With DFT (r2SCAN), we obtain for rhombohedral NdOF in R-3m an electron effective mass m* of 1.20 mₑ.
Calculations on La8Zn2Ga in #12 with DFT (r2SCAN) yield an elastic modulus c11 of 57.4 GPa, an elastic modulus c12 of 16.9 GPa, an elastic modulus c13 of 33.8 GPa, an elastic modulus c22 of 51.6 GPa, an elastic modulus c23 of 31.7 GPa and an elastic modulus c33 of 48.4 GPa.